Simulation summary

[DFT-r2SCAN] Ba4Au3Ga (No. 25): n(Ga 4p) per atom summed over filled states = 3.0, normalized first moment of the occupied Ga 4p projected density of states about EF = -1.41 eV
[DFT-r2SCAN] LaRhPF (No. 129): n(La 5d) per atom summed over filled states = 1.7, normalized first moment of the occupied La 5d projected density of states about EF = -3.86 eV, n(La 4f) per atom summed over filled states = 0.2, normalized first moment of the occupied La 4f projected density of states about EF = -2.88 eV, n(Rh 4d) per atom summed over filled states = 8.2, normalized first moment of the occupied Rh 4d projected density of states about EF = -3.72 eV
[DFT-r2SCAN] SmNiZn (No. 189): n(Sm 5d) per atom summed over filled states = 2.6, normalized first moment of the occupied Sm 5d projected density of states about EF = -2.19 eV, n(Ni 3d) per atom summed over filled states = 9.0, normalized first moment of the occupied Ni 3d projected density of states about EF = -1.79 eV, n(Zn 3d) per atom summed over filled states = 9.9, normalized first moment of the occupied Zn 3d projected density of states about EF = -7.22 eV
[r2SCAN+rVV10] UB2O6 (C2/c): n(O 2p) per atom summed over filled states = 4.6, band center ε_2p − E_VBM of occupied O states = -2.71 eV
[DFT-r2SCAN] La3Pd8Ag (R3m): n(Ag 4d) per atom summed over filled states = 9.8, normalized first moment of the occupied Ag 4d projected density of states about EF = -4.62 eV
[DFT-r2SCAN] ordered ScHf0.25Zr0.75N2 (No. 166): n(Sc 3d) per atom summed over filled states = 1.5, normalized first moment of the occupied Sc 3d projected density of states about EF = -4.03 eV, n(Hf 5d) per atom summed over filled states = 2.2, normalized first moment of the occupied Hf 5d projected density of states about EF = -4.72 eV, n(Zr 4d) per atom summed over filled states = 2.3, normalized first moment of the occupied Zr 4d projected density of states about EF = -4.44 eV
[DFT-r2SCAN] Na2LiAgCl4 (No. 74): n(Ag 4d) per atom summed over filled states = 9.9, band center ε_4d − E_VBM of occupied Ag states = -1.51 eV, n(Cl 3p) per atom summed over filled states = 5.7, band center ε_3p − E_VBM of occupied Cl states = -2.53 eV
[DFT-r2SCAN] Ta3Ga2N (No. 213): n(Ta 5d) per atom summed over filled states = 3.9, normalized first moment of the occupied Ta 5d projected density of states about EF = -3.25 eV, n(Ga 4s) per atom summed over filled states = 0.9, normalized first moment of the occupied Ga 4s projected density of states about EF = -8.33 eV, n(Ga 4p) per atom summed over filled states = 2.3, normalized first moment of the occupied Ga 4p projected density of states about EF = -4.46 eV
[DFT-r2SCAN] PuRh2Si2 (No. 139): n(Si 3p) per atom summed over filled states = 2.6, normalized first moment of the occupied Si 3p projected density of states about EF = -3.77 eV
[DFT-r2SCAN] V4MnGa (No. 123): n(Ga 4p) per atom summed over filled states = 2.6, normalized first moment of the occupied Ga 4p projected density of states about EF = -3.06 eV
[DFT-r2SCAN] RhZn6 (No. 65): n(Rh 4d) per atom summed over filled states = 8.9, normalized first moment of the occupied Rh 4d projected density of states about EF = -2.55 eV, n(Zn 3d) per atom summed over filled states = 10, normalized first moment of the occupied Zn 3d projected density of states about EF = -7.56 eV
[r2SCAN+U] NaMgVCl6 (No. 163): n(V 3d) per atom summed over filled states = 3.3, band center ε_3d − E_VBM of occupied V states = -1.86 eV, n(Cl 3p) per atom summed over filled states = 5.6, band center ε_3p − E_VBM of occupied Cl states = -2.36 eV
[DFT-r2SCAN] CaAgF5 (No. 2): n(Ag 4d) per atom summed over filled states = 8.9, band center ε_4d − E_VBM of occupied Ag states = -3.29 eV, n(F 2p) per atom summed over filled states = 5.6, band center ε_2p − E_VBM of occupied F states = -2.08 eV
[DFT-r2SCAN] Pd9CuGa2 (No. 123): n(Ga 4p) per atom summed over filled states = 2.0, normalized first moment of the occupied Ga 4p projected density of states about EF = -3.93 eV
[r2SCAN+rVV10] Y4Bi2Sb (No. 122): n(Y 4d) per atom summed over filled states = 2.1, normalized first moment of the occupied Y 4d projected density of states about EF = -2.37 eV, n(Bi 6s) per atom summed over filled states = 1.6, normalized first moment of the occupied Bi 6s projected density of states about EF = -11.54 eV, n(Bi 6p) per atom summed over filled states = 3.8, normalized first moment of the occupied Bi 6p projected density of states about EF = -3.07 eV
[DFT-r2SCAN] Ti4SiB (No. 124): n(Ti 3d) per atom summed over filled states = 2.9, normalized first moment of the occupied Ti 3d projected density of states about EF = -1.15 eV, n(Si 3p) per atom summed over filled states = 3.1, normalized first moment of the occupied Si 3p projected density of states about EF = -3.31 eV, n(B 2p) per atom summed over filled states = 2.7, normalized first moment of the occupied B 2p projected density of states about EF = -2.29 eV
[DFT-r2SCAN] AgPdSn2F11 (No. 12): n(Ag 4d) per atom summed over filled states = 9.9, band center ε_4d − E_VBM of occupied Ag states = -0.74 eV, n(Pd 4d) per atom summed over filled states = 8.2, band center ε_4d − E_VBM of occupied Pd states = -2.60 eV, n(Sn 5s) per atom summed over filled states = 0.5, band center ε_5s − E_VBM of occupied Sn states = -8.85 eV
[r2SCAN+U] PbCrPuO6 (No. 163): n(Pb 6s) per atom summed over filled states = 1.8, band center ε_6s − E_VBM of occupied Pb states = -5.55 eV, n(Pb 6p) per atom summed over filled states = 0.7, band center ε_6p − E_VBM of occupied Pb states = -3.91 eV, n(Cr 3d) per atom summed over filled states = 4.1, band center ε_3d − E_VBM of occupied Cr states = -2.41 eV
[DFT-r2SCAN] Rb3Pb2PaO6 (No. 164): n(Rb 4p) per atom summed over filled states = 5.9, band center ε_4p − E_VBM of occupied Rb states = -9.73 eV, n(Pb 6s) per atom summed over filled states = 1.6, band center ε_6s − E_VBM of occupied Pb states = -6.08 eV, n(Pb 6p) per atom summed over filled states = 1.4, band center ε_6p − E_VBM of occupied Pb states = -2.11 eV
[DFT-r2SCAN] Sc5HfIn4 (No. 123): n(In 5p) per atom summed over filled states = 2.5, normalized first moment of the occupied In 5p projected density of states about EF = -2.54 eV
[DFT-r2SCAN] TiTa2B6 (No. 191): n(Ti 3d) per atom summed over filled states = 2.9, normalized first moment of the occupied Ti 3d projected density of states about EF = -3.68 eV, n(Ta 5d) per atom summed over filled states = 3.9, normalized first moment of the occupied Ta 5d projected density of states about EF = -5.01 eV, n(B 2p) per atom summed over filled states = 2.5, normalized first moment of the occupied B 2p projected density of states about EF = -6.47 eV
[DFT-r2SCAN] PdPt2B2 (Cc): n(Pd 4d) per atom summed over filled states = 9.1, normalized first moment of the occupied Pd 4d projected density of states about EF = -4.21 eV, n(Pt 5d) per atom summed over filled states = 8.8, normalized first moment of the occupied Pt 5d projected density of states about EF = -4.76 eV, n(B 2p) per atom summed over filled states = 2.4, normalized first moment of the occupied B 2p projected density of states about EF = -5.67 eV
[r2SCAN+rVV10] LaTe2S (No. 63): n(La 5d) per atom summed over filled states = 1.8, n(La 4f) per atom summed over filled states = 0.2, normalized first moment of the occupied La 4f projected density of states about EF = -2.20 eV, n(Te 5s) per atom summed over filled states = 1.9, normalized first moment of the occupied Te 5s projected density of states about EF = -11.43 eV, n(Te 5p) per atom summed over filled states = 4.1
[r2SCAN+rVV10] PdZr2Te4 (No. 12): n(Pd 4d) per atom summed over filled states = 9.4, normalized first moment of the occupied Pd 4d projected density of states about EF = -2.92 eV, n(Zr 4d) per atom summed over filled states = 3.0, normalized first moment of the occupied Zr 4d projected density of states about EF = -2.85 eV, n(Te 5s) per atom summed over filled states = 1.8, normalized first moment of the occupied Te 5s projected density of states about EF = -11.73 eV